Within MACE-MPA-0+D3(BJ) (machine-learned potential), ordered MgBr₀.₅I₁.₅ in Pm is found to have a lowest optical phonon at the zone centre (negative if imaginary) of 61.94 cm⁻¹.

Within HSEsol, Ir1 Rh2 Ti1 in P4/mmm is found to have a volume of 14 Å³/atom.

Ag1 Al3 Zr4 in I4/mmm was studied in r²SCAN, where its resistivity from phonons at 300 K (in the basal plane) equals 35.78 μΩ cm, its resistivity from phonons at 300 K (along c) equals 130.3 μΩ cm, its electron-phonon coupling constant λ equals 0.744 and its electrons' mean free path at 300 K equals 3.110 nm.

Within r²SCAN, tetragonal rutile tin dioxide (at 4.5 GPa) is found to have a density of 7.048 g/cm³, a mean distance to the nearest neighbour of 2.039 Å and a mean distance from the Sn site to its 6 nearest neighbours of 2.050 Å. Measurements on SnO2 (cassiterite, P42/mnm) at ambient pressure find a density of 6.99 g/cm³ (pure material).